Calculated properties

formula  case  theory  remark  initial-state O 1s core-level shift (CLS) from the mean O binding energy in the defect-free film [eV]  O 1s binding energy shift without final-state effects, relative to the same atom in the absence of the defect [eV]
low-density amorphous InGaZnO4 (5.53 g/cm³)  O atom (bonded to 1 In, 1 Ga and 1 Zn; 2.62 Å from the defect) at an O vacancy holding two H (charge 0; as two H on metals; the missing O was bonded to 2 In and 1 Zn; nearest metals In at 2.0 Å, Zn at 2.1 Å, In at 2.1 Å, Zn at 3.6 Å and Zn at 3.6 Å)  DFT (r2SCAN)  not checked against measurements; a learned potential made the glass; with the core hole its sign may differ  -0.08  0.19